First-principles data

- wurtzite AlN co-doped with Ca (8.33% of cation sites) and Si (8.33% of cation sites), zero stress, one Al40Ca4Si4N48 special quasirandom structure (SQS), single-domain: DFT-r2SCAN (remark: the same calculation in r2SCAN+rVV10 missed its lab check) piezoelectric charge coefficient (d33) 6.0 pm/V, piezoelectric charge coefficient (d31) -2.4 pm/V, piezoelectric charge coefficient (d15) -3.4 pm/V, d33,f with in-plane substrate clamping, along c 4.40 pm/V